We ran r²SCAN on tetragonal Mn4NbTi5 (P4/mmm, No. 123) (treated as non-magnetic) and found that its density is 6.57 g/cm³, its cohesive energy is 4.31 eV/atom and its states at Fermi level is 0.972 per eV per atom.

We ran RPA, on RPBE's structures on the (100) surface of Zr2Ti3Si4 (P21/c) (sites: 1) and found that its adsorption energy of H in the RPA is -0.73 eV.

We ran DFT-LDA on YTaGe (P4/nmm) and found that its volume is 20 Å³/atom.

When monoclinic Mn4O15Sr7 (P21/c, No. 14) is calculated with r2SCAN+U+rVV10, the bulk modulus is 122 GPa.

We ran r²SCAN on the (001) facet of orthorhombic B2Fe2Ta (Pmc21, No. 26) and found that its surface energy is 3.0 J/m2.

When the (10-13) facet of hexagonal GaGeY (P63/mmc, No. 194) is calculated with r²SCAN, the surface energy is 0.7 J/m2.

We ran r2SCAN+rVV10 on rhombohedral Dy4HgSe2 (R-3m, No. 166) and found that its shear modulus is 31 GPa and its Young's modulus is 82 GPa.

When the (11-1) facet of monoclinic AgBr3Hg (P21/m, No. 11) is calculated with r2SCAN+D4 (remark: perhaps lowered by a distortion), the surface energy is 0.1 J/m2.

We ran r²SCAN on the (10-12) surface of ThCu2P2 (P-3m1) and found that its surface energy is 0.8 J/m2.

We ran HSE on K2ZnSnSe4 (I-42m) and found that its formation energy is -1.0 eV/atom.

We ran r²SCAN on orthorhombic Ag2S3Si (Cmc21, No. 36) and found that its bulk modulus is 57 GPa.

We ran r²SCAN on Zr7Ir2Te2 (Imm2) (no spin) and found that its volume is 22 Å³/atom.

In experiments on GaGeTe (rhombohedral, R-3m), the density is 5.46 g/cm³ (calculated from lattice parameters, X-ray). We ran HSE06+D3 on GaGeTe (P-3m1) and found that its computed least direct gap is 1.31 eV, its computed band gap with spin-orbit coupling is 1.14 eV, its density is 5.29 g/cm³ and its energy above competing phases is 26 meV/atom.

When the neutral point defect Va_Ba in cubic AsBaPt (P213, No. 198) (Ba-rich) is calculated with r²SCAN, the formation energy is 3.1 eV.

When monoclinic AsCd2Sb3Sn2 (C2, No. 5) (start: HSE06) is calculated with GW (G₀W₀@HSE06), the computed band gap is 0.1 eV.

When the (20-21) surface of Ca2Al3Si (P6/mmm) is calculated with r²SCAN, the surface energy is 0.9 J/m2.